Simulation summary

compound & symmetry & case & method & result \\
\hline
ordered MoS$_{1.75}$Se$_{0.25}$ & P3m1 & V$_{Mo}^{0}$ defect (site 4 of 4), 36-atom host supercell, chemical potentials taken from the elemental phases & rev-vdW-DF2 & E$_{form}$ 6.73 eV \\
N1 Ni1 Si1 Sr1 & P4/nmm & - & DFT-r2SCAN & density of electronic states g(E) within roughly 0.2 eV on either side of the Fermi level 0.360 states/eV per atom \\
Ge1 Sb2 Ti5 & I4/mcm & (101) surface plane, 4.6 Å thick & DFT-PBEsol & work function 4.28 eV \\
Al1 Mo6 Pt1 & P-4m2 & Mo$_{Pt}^{0}$ defect, cell size N$_{atoms}$ = 32 & DFT-r2SCAN & density of electronic states g(E) within roughly 0.4 eV on either side of the Fermi level 0.679 states/eV per atom \\